DFT results

Ni₃Zn₂Al₂ intermetallic (space group R-3m) was studied in r²SCAN, where its average QTAIM charge of Ni equals -1.33 e, its average QTAIM charge of Zn equals 0.16 e and its average QTAIM charge of Al equals 1.85 e.
Within r2SCAN+U shifted to the HSE06 gap, La₂CrSbO₇ (space group Imma) is found to have a direct absorption onset at α = 1 μm⁻¹ of 4.21 eV, a computed energy difference ΔE (absorption onset minus band gap) of 1.02 eV, a direct absorption onset at α = 10 μm⁻¹ of 5.49 eV, an α_dir(589 nm) of 0.00 per μm and a theoretical maximum power conversion efficiency of a 0.5 μm thick solar cell from direct absorption of 0.0 %.
Within r²SCAN, Mn₂GaN (manganese gallium nitride) (space group C2/m) is found to have a magnitude of e²qQ/h at the Ga site of 46.8 MHz, a highest-frequency Ga NQR line of 23.5 MHz, a zz component of the N electric-field-gradient tensor in its principal axis system of -0.56 ×10²¹ V/m², an EFG asymmetry parameter η at the N site of 0.90, a magnitude of e²qQ/h at the N site of 0.279 MHz and a highest-frequency N NQR line of 0.272 MHz.
GaIrO4 (space group I41md) was studied in r²SCAN, where its shear modulus G equals 106 GPa, its Young modulus equals 277 GPa, its Poisson's coefficient ν equals 0.31, its calculated density equals 8.75 g/cm3, its hydrostatic bulk modulus equals 239 GPa and its universal anisotropy equals 1.7.